DFT results

According to ωB97X-D3(BJ), gaseous ZnCp2⁻ (doublet, rearranged, anion of: bis(cyclopentadienyl)zinc) has a shortest Zn-C distance of 2.194 Å. According to harmonic transition-state theory on RPBE//rev-vdW-DF2, the loss of one H atom from adsorbed CHCCHCO to the Co(0001) surface, leaving CCCHCO* and H* has a log10 of the forward rate constant in s⁻¹ (200 °C) of 2.8, a log10 of the forward rate constant in s⁻¹ (300 °C) of 4.7, a log10 of the forward rate constant in s⁻¹ (400 °C) of 6.1, a log10 of the backward rate constant in s⁻¹ (300 °C, per site at unit coverages) of 7.3 and a log10 of the reaction probability per collision from the gas (300 °C) of 0.0. According to HSE06 hybrid DFT, near-interface trivalent silicon (two Si back bonds, one O back bond), Al₂O₃ on Si(001) (0.6 Å into the Si from interface 1, the upper (001) face of Si against Al2O3, total charge 0, reaction: Si• + H2O → Si-OH + H) (remark: one path at one site in one model; the released atom ends up bonded, not free; an end point may not be fully relaxed; more than one step, with one saddle converged; not checked against measurements) has a reverse barrier of 0.75 eV. According to r2SCAN meta-GGA, an O atom (of a hydroxyl; neighbours Ga at 2.01 Å (which has 5 O), In at 2.21 Å (7 O), In at 2.46 Å (6 O); H at 0.971 Å; 0.97 Å from the defect) at interstitial H (charge -1; as a hydroxyl; nearest metals Ga at 2.7 Å, Zn at 2.7 Å, In at 2.9 Å, In at 2.9 Å and In at 3.1 Å) in non-crystalline In–Ga–Zn oxide with [In]:[Ga]:[Zn] = 2:2:1 (remark: not checked against measurements; a learned potential made the glass; metals trap two of the electrons, and in HSE06 such forms are almost never as stable as charge +1; without the cell's charged background, about 0.2 eV higher per unit of positive charge; with the core hole its sign may differ) has an initial-state O 1s binding-energy shift (relative to its element's mean in the defect-free film) of 0.22 eV and an initial-state O 1s binding-energy shift (relative to the same atom without the defect) of 0.29 eV. At the transition-state theory on ωB97M-V//PBE0-D3(BJ) level, the gas-phase reaction Zr(tBu)Cl3 → ZrHCl3 + Me2C=CH2 (remark: not checked against measurements) shows a log10 of the high-pressure rate constant in s⁻¹ (200 °C) of -0.3, a log10 of the high-pressure rate constant in s⁻¹ (300 °C) of 2.2 and a log10 of the high-pressure rate constant in s⁻¹ (400 °C) of 3.9. At the r2SCAN+rVV10 level, m-ZrO₂ (space group P21/c) with substitutional Gd at 12.5% and Ti at 6.25% of cation sites plus charge-compensating vacancies at 3.12% of O sites (relaxed lattice parameters and positions (zero stress), one Zr₂₆Gd₄Ti₂O₆₂ SQS, no configurational averaging) (remark: not checked against measurements) shows a shortest edge of the pseudocubic cell of 5.171 Å, a middle edge of the pseudocubic cell of 5.256 Å and a longest edge of the pseudocubic cell of 5.281 Å. At the RPBE//rev-vdW-DF2 level, the reaction Ti(cyclo[CCHCHCHCH])* → Ti* + cyclo[CCHCHCHCH]* on Si-terminated TiSi(210) (axes b < c < a) shows an activation barrier from the adsorbed reactant of 1.77 eV. According to transition-state theory on rev-vdW-DF2//r2SCAN+rVV10, GeH4 adsorbed on dried amorphous SiO₂ surface exposing strained Si sites (free OH density 1.4 nm⁻²) (surface cell area 1.45 nm², p = 10 Pa) (remark: not checked against measurements; one patch of a glass that a learned potential made; the slab has a lower form) has a log10 of the equilibrium fractional coverage by the intact molecule, ignoring reactions (250 °C) of -8.0.